First-principles data

W$_4$Ru$_2$CoCu (Amm2) by PET-OMat-S (machine-learned potential) → formation energy from the elements 0.1 eV/atom
CaGa2Te4 (Cccm) by AM05 → formation energy from the elements -0.7 eV/atom